Computed values

We ran DFT (r2SCAN) on Lu4CuIn3 [P4/mmm, No. 123] (biaxially strained by +1.6% in the (001) plane) and found that its strain perpendicular to the (001) plane is -2.066 %.

When Fe6Ga2N [P4/mmm, No. 123] (biaxially strained by +1.6% in the (001) plane) is calculated with DFT (PBEsol), the strain perpendicular to the (001) plane is -2.445 %.

When Sr4In3AuN4 [I4mm, No. 107] (biaxially strained by -1.5% in the (001) plane) is calculated with DFT (r2SCAN), the strain perpendicular to the (001) plane is 0.873 %.

We ran DFT (r2SCAN) on Nb5Mn4Ru [P4/mmm, No. 123] (biaxially strained by +3% in the (001) plane) and found that its strain perpendicular to the (001) plane is -1.774 %.

We ran DFT (r2SCAN) on Ti4RuCo4Ni [P4/mmm, No. 123] (biaxially strained by +1.5% in the (001) plane) and found that its strain perpendicular to the (001) plane is -0.886 %.

When ordered Hg0.4Zn0.6Te [I-4m2, No. 119] (biaxially strained by -1.5% in the (001) plane) is calculated with DFT (r2SCAN), the strain perpendicular to the (001) plane is 1.775 %.

We ran DFT (r2SCAN) on WMoGeSi3 [P4mm] (+0.75% biaxial strain in the (001) plane) and found that its strain perpendicular to the (001) plane is -0.270 %.

When RaCrS2 [P4/nmm, No. 129] (biaxially strained by +4.5% in the (001) plane) is calculated with DFT (PBEsol), the strain perpendicular to the (001) plane is -1.507 %.

When MoRh8 [I4/mmm, No. 139] (biaxially strained by -1% in the (001) plane) is calculated with DFT (r2SCAN), the strain perpendicular to the (001) plane is 0.948 %.

When K3Na2AuO2Te [P-4m2] (+1% biaxial strain in the (001) plane) is calculated with hybrid DFT (HSE06), the strain perpendicular to the (001) plane is -0.463 %.

When ordered W1.5Mo1.5Pt [P-4m2, No. 115] (biaxially strained by -2.4% in the (001) plane) is calculated with DFT (r2SCAN), the strain perpendicular to the (001) plane is 3.467 %.

We ran DFT (r2SCAN) on Zr8Rh2FeNi [P42_12, No. 90] (biaxially strained by -0.75% in the (001) plane) and found that its strain perpendicular to the (001) plane is 0.754 %.

We ran DFT (r2SCAN) on Sr2Pt3AuGa4 [P-4m2, No. 115] (biaxially strained by +1% in the (001) plane) and found that its strain perpendicular to the (001) plane is -1.518 %.

When sodium zinc antimonide [P4/nmm, No. 129] (biaxially strained by -1.5% in the (001) plane) is calculated with DFT (r2SCAN), the strain perpendicular to the (001) plane is 1.215 %.

When BaEuCu2Se2F2 [P4mm, No. 99] (biaxially strained by +1% in the (001) plane) is calculated with DFT (PBEsol), the strain perpendicular to the (001) plane is -1.239 %.

We ran hybrid DFT (HSE06) on Cu2CdO4 [I4_1/a, No. 88] (biaxially strained by -1.5% in the (001) plane) and found that its strain perpendicular to the (001) plane is 1.058 %.

When Ba2MgS2Br2 [I4/mmm, No. 139] (biaxially strained by +3.6% in the (001) plane) is calculated with hybrid DFT (HSE06), the strain perpendicular to the (001) plane is -2.243 %.

When Sr2FeTaO6 [P4/mmm] (+1% biaxial strain in the (001) plane) is calculated with DFT (r2SCAN), the strain perpendicular to the (001) plane is -0.734 %.

When Cu2CrGeSe4 [I-42m, No. 121] (biaxially strained by +1.5% in the (001) plane) is calculated with DFT (PBEsol), the strain perpendicular to the (001) plane is -2.380 %.

When LaCoNb2O7Br [P4/mmm, No. 123] (biaxially strained by -0.75% in the (001) plane) is calculated with DFT (r2SCAN), the strain perpendicular to the (001) plane is 0.656 %.

We ran DFT (PBEsol) on MnCu4S5 [I-4] (+1% biaxial strain in the (001) plane) and found that its strain perpendicular to the (001) plane is -1.414 %.

When BeCaO2 [I-42d] (+1% biaxial strain in the (001) plane) is calculated with hybrid DFT (HSE06), the strain perpendicular to the (001) plane is -1.532 %.

When Cd2InVAs4 [I-4, No. 82] (biaxially strained by +1.5% in the (001) plane) is calculated with DFT (r2SCAN), the strain perpendicular to the (001) plane is -2.121 %.

We ran DFT (PBEsol) on FeNi5 [P4/mmm, No. 123] (biaxially strained by +2% in the (001) plane) and found that its strain perpendicular to the (001) plane is -2.245 %.